(HfO₂)₀.₆₇₅(Sc₂O₃)₀.₃₂₅ glass by r2SCAN+rVV10 (remark: a learned potential made the glass; this method failed its lab check; its conductivities tend to be low) -> κAF(300 K) 0.930 W/(m K), thermal diffusivity coefficient at 300 K 0.359 mm²/s
(In₂O₃)₀.₃₄₂(ZnO)₀.₂₉₅(SnO₂)₀.₂₄₂(HfO₂)₀.₁₂₁ glass by r2SCAN+rVV10 (remark: a learned potential made the glass; this method failed its lab check; its conductivities tend to be low) -> κAF(300 K) 0.789 W/(m K), thermal diffusivity coefficient at 300 K 0.311 mm²/s
amorphous As44Ga20Se36 by r2SCAN+rVV10 (remark: a learned potential made the glass; this method failed its lab check; its conductivities tend to be low) -> κAF(300 K) 0.174 W/(m K), thermal diffusivity coefficient at 300 K 0.118 mm²/s
In₂₀Ge₁₇Te₆₃ glass (at.%) by r2SCAN+rVV10 (remark: a learned potential made the glass; this method failed its lab check; its conductivities tend to be low) -> κAF(300 K) 0.138 W/(m K), thermal diffusivity coefficient at 300 K 0.116 mm²/s